Simulation summary

According to HSE06+D3(BJ), orthorhombic PtNO2F6 (Cmmm, No. 65) (under 4.5 GPa) (remark: doubtful) has a theoretical band-gap energy of 1.36 eV.
At the HSEsol level, monoclinic Ag2Pt3Pd3 (P2/m, No. 10) shows a theoretical band-gap energy of 0.00 eV.